- ThH2Po [Pmmn, No. 59]: r2SCAN electrons per atom (filled shells, Th 6d) 2.5, band centre from the valence band top (filled shells, Th 6d) -3.72 eV, electrons per atom (filled shells, Th 5f) 0.6, band centre from the valence band top (filled shells, Th 5f) -2.18 eV, electrons per atom (filled shells, H 1s) 1.1, band centre from the valence band top (filled shells, H 1s) -4.44 eV
- YAu3Ga2 [C2/m]: r2SCAN electrons per atom (filled shells, Y 4d) 2.1, band centre from the Fermi level (filled shells, Y 4d) -2.99 eV, electrons per atom (filled shells, Au 5d) 9.6, band centre from the Fermi level (filled shells, Au 5d) -5.03 eV, electrons per atom (filled shells, Ga 4s) 1.3, band centre from the Fermi level (filled shells, Ga 4s) -6.85 eV
- RaCo2(PO4)2 [R-3]: r2SCAN+U electrons per atom (filled shells, Co 3d) 7.2, band centre from the valence band top (filled shells, Co 3d) -2.85 eV, electrons per atom (filled shells, P 3p) 1.1, band centre from the valence band top (filled shells, P 3p) -5.98 eV, electrons per atom (filled shells, O 2p) 5.1, band centre from the valence band top (filled shells, O 2p) -3.78 eV
- C18H20N6O6 [P-1]: r2SCAN+rVV10 electrons per atom (filled shells, C 2p) 2.8, band centre from the valence band top (filled shells, C 2p) -4.99 eV, electrons per atom (filled shells, H 1s) 0.6, band centre from the valence band top (filled shells, H 1s) -6.13 eV, electrons per atom (filled shells, O 2p) 4.5, band centre from the valence band top (filled shells, O 2p) -3.19 eV
- Na3CeU2Se6 [C2/m]: r2SCAN+rVV10 electrons per atom (filled shells, Se 4p) 4.7, band centre from the valence band top (filled shells, Se 4p) -3.35 eV
- C$_{2}$H$_{8}$NO$_{6}$P [P2$_{1}$/c]: r2SCAN+rVV10 electrons per atom (filled shells, O 2p) 4.9, band centre from the valence band top (filled shells, O 2p) -2.89 eV, electrons per atom (filled shells, N 2p) 3.9, band centre from the valence band top (filled shells, N 2p) -6.52 eV
- Bi$_{3}$AlTe$_{6}$ [Cmc2$_{1}$]: r2SCAN+rVV10 electrons per atom (filled shells, Te 5p) 4.4, band centre from the valence band top (filled shells, Te 5p) -2.13 eV
- C14H23NO2 [P-1]: r2SCAN+rVV10 electrons per atom (filled shells, N 2p) 4.0, band centre from the valence band top (filled shells, N 2p) -6.72 eV
- NiCu6Ga [I4/mmm]: r2SCAN electrons per atom (filled shells, Ni 3d) 9.0, band centre from the Fermi level (filled shells, Ni 3d) -1.68 eV, electrons per atom (filled shells, Cu 3d) 9.8, band centre from the Fermi level (filled shells, Cu 3d) -3.08 eV, electrons per atom (filled shells, Ga 4s) 1.3, band centre from the Fermi level (filled shells, Ga 4s) -7.33 eV
- Y$_{4}$MnGa$_{12}$ [Im-3m]: r2SCAN electrons per atom (filled shells, Y 4d) 2.3, band centre from the Fermi level (filled shells, Y 4d) -2.62 eV, electrons per atom (filled shells, Mn 3d) 5.7, band centre from the Fermi level (filled shells, Mn 3d) -2.33 eV, electrons per atom (filled shells, Ga 4s) 1.1, band centre from the Fermi level (filled shells, Ga 4s) -6.27 eV
- Sr2PdPt3Sn4 [P-4m2]: r2SCAN electrons per atom (filled shells, Pd 4d) 9.4, band centre from the Fermi level (filled shells, Pd 4d) -3.19 eV, electrons per atom (filled shells, Pt 5d) 9.1, band centre from the Fermi level (filled shells, Pt 5d) -3.47 eV, electrons per atom (filled shells, Sn 5s) 1.5, band centre from the Fermi level (filled shells, Sn 5s) -7.72 eV
- Rb$_{2}$PoBr$_{6}$ [I4/m]: r2SCAN+rVV10 electrons per atom (filled shells, Rb 4p) 6.0, band centre from the valence band top (filled shells, Rb 4p) -9.36 eV, electrons per atom (filled shells, Po 6p) 2.7, electrons per atom (filled shells, Br 4p) 5.5, band centre from the valence band top (filled shells, Br 4p) -1.28 eV
- Ba$_{2}$Cu$_{3}$F$_{12}$ [P-1]: r2SCAN electrons per atom (filled shells, Ba 5p) 6.0, band centre from the valence band top (filled shells, Ba 5p) -10.21 eV, electrons per atom (filled shells, Cu 3d) 8.8, band centre from the valence band top (filled shells, Cu 3d) -3.73 eV, electrons per atom (filled shells, F 2p) 5.7, band centre from the valence band top (filled shells, F 2p) -3.46 eV
- GdHfN2 [R-3m]: r2SCAN electrons per atom (filled shells, N 2p) 4.1, band centre from the Fermi level (filled shells, N 2p) -4.51 eV
- Ti3BiTe [P21/m]: r2SCAN electrons per atom (filled shells, Ti 3d) 3.0, band centre from the Fermi level (filled shells, Ti 3d) -1.54 eV, electrons per atom (filled shells, Bi 6s) 1.7, band centre from the Fermi level (filled shells, Bi 6s) -11.68 eV, electrons per atom (filled shells, Bi 6p) 3.7, band centre from the Fermi level (filled shells, Bi 6p) -3.40 eV
- YbRu$_{3}$B$_{2}$ [P6/mmm]: r2SCAN electrons per atom (filled shells, Yb 5d) 1.9, band centre from the Fermi level (filled shells, Yb 5d) -2.76 eV, electrons per atom (filled shells, Yb 4f) 13.5, band centre from the Fermi level (filled shells, Yb 4f) -0.79 eV, electrons per atom (filled shells, Ru 4d) 7.2, band centre from the Fermi level (filled shells, Ru 4d) -2.59 eV
- Cu$_{2}$MgO$_{4}$ [Imma]: r2SCAN electrons per atom (filled shells, Cu 3d) 9.0, band centre from the Fermi level (filled shells, Cu 3d) -3.27 eV, electrons per atom (filled shells, O 2p) 5.1, band centre from the Fermi level (filled shells, O 2p) -3.30 eV
- TmNiO3 [P21/c]: r2SCAN+U electrons per atom (filled shells, Tm 5d) 1.2, band centre from the valence band top (filled shells, Tm 5d) -3.63 eV, electrons per atom (filled shells, Ni 3d) 8.1, band centre from the valence band top (filled shells, Ni 3d) -3.69 eV, electrons per atom (filled shells, O 2p) 5.0, band centre from the valence band top (filled shells, O 2p) -3.03 eV
- Pt5Cu4Al [P4/mmm]: r2SCAN electrons per atom (filled shells, Pt 5d) 9.2, band centre from the Fermi level (filled shells, Pt 5d) -3.22 eV, electrons per atom (filled shells, Cu 3d) 9.7, band centre from the Fermi level (filled shells, Cu 3d) -2.27 eV, electrons per atom (filled shells, Al 3p) 2.2, band centre from the Fermi level (filled shells, Al 3p) -5.10 eV
- BaCeO$_{3}$ [Imma]: r2SCAN electrons per atom (filled shells, Ba 5p) 5.9, band centre from the valence band top (filled shells, Ba 5p) -10.81 eV, electrons per atom (filled shells, Ce 5d) 1.5, band centre from the valence band top (filled shells, Ce 5d) -2.23 eV, electrons per atom (filled shells, Ce 4f) 0.9, band centre from the valence band top (filled shells, Ce 4f) -0.95 eV
- Ca$_{3}$Zn$_{4}$Al$_{2}$ [C2/m]: r2SCAN electrons per atom (filled shells, Zn 3d) 10, band centre from the Fermi level (filled shells, Zn 3d) -7.30 eV, electrons per atom (filled shells, Al 3p) 3.4, band centre from the Fermi level (filled shells, Al 3p) -1.92 eV
- TiSnF$_{6}$ [C2/c]: r2SCAN electrons per atom (filled shells, Ti 3d) 1.7, band centre from the valence band top (filled shells, Ti 3d) -4.73 eV, electrons per atom (filled shells, Sn 5s) 1.8, band centre from the valence band top (filled shells, Sn 5s) -2.47 eV, electrons per atom (filled shells, Sn 5p) 0.7, band centre from the valence band top (filled shells, Sn 5p) -3.80 eV
- Am$_{6}$ReO$_{12}$ [R-3]: r2SCAN electrons per atom (filled shells, O 2p) 4.7, band centre from the Fermi level (filled shells, O 2p) -4.47 eV
- CeBi3S6 [P21/m, No. 11]: r2SCAN+rVV10 electrons per atom (filled shells, S 3p) 4.7, band centre from the valence band top (filled shells, S 3p) -3.21 eV
- Ag3AuIn [Pnma]: r2SCAN electrons per atom (filled shells, In 5p) 2.5, band centre from the Fermi level (filled shells, In 5p) -3.66 eV
- Ba$_{2}$AsAt [R-3m]: r2SCAN+rVV10 electrons per atom (filled shells, At 6p) 5.7, band centre from the valence band top (filled shells, At 6p) -3.13 eV
- rhombohedral CoZrF$_{6}$: r2SCAN+U electrons per atom (filled shells, Co 3d) 7.1, band centre from the valence band top (filled shells, Co 3d) -2.00 eV, electrons per atom (filled shells, Zr 4d) 1.5, band centre from the valence band top (filled shells, Zr 4d) -4.89 eV, electrons per atom (filled shells, F 2p) 5.6, band centre from the valence band top (filled shells, F 2p) -3.93 eV
- Cu$_{2}$HgI$_{3}$Br [Cm]: r2SCAN+rVV10 electrons per atom (filled shells, Br 4p) 5.5, band centre from the valence band top (filled shells, Br 4p) -3.74 eV
- V$_{12}$GaSn$_{3}$ [Pmmm]: r2SCAN electrons per atom (filled shells, Sn 5s) 1.3, band centre from the Fermi level (filled shells, Sn 5s) -8.61 eV, electrons per atom (filled shells, Sn 5p) 3.3, band centre from the Fermi level (filled shells, Sn 5p) -3.43 eV
- C8H10Cl2MnN4O2 [C2/c]: r2SCAN+rVV10 electrons per atom (filled shells, Mn 3d) 5.2, band centre from the valence band top (filled shells, Mn 3d) -1.88 eV, electrons per atom (filled shells, C 2p) 2.3, band centre from the valence band top (filled shells, C 2p) -6.29 eV, electrons per atom (filled shells, O 2p) 5.0, band centre from the valence band top (filled shells, O 2p) -4.55 eV
- Na2Zn3(SeO3)4 [C2/c]: r2SCAN electrons per atom (filled shells, Zn 3d) 9.9, band centre from the valence band top (filled shells, Zn 3d) -4.57 eV, electrons per atom (filled shells, Se 4p) 2.1, band centre from the valence band top (filled shells, Se 4p) -4.93 eV, electrons per atom (filled shells, O 2p) 5.0, band centre from the valence band top (filled shells, O 2p) -2.89 eV
- YNiPuO$_{6}$ [P-31c]: r2SCAN+U electrons per atom (filled shells, Pu 5f) 4.7, band centre from the valence band top (filled shells, Pu 5f) -2.20 eV, electrons per atom (filled shells, O 2p) 4.6, band centre from the valence band top (filled shells, O 2p) -2.53 eV